Simulation summary

We ran r2SCAN+rVV10 on K2CoS2 in Ibam and found that its average self-force constant of K is 35 N/m, its average self-force constant of Co is 126 N/m and its average self-force constant of S is 94 N/m.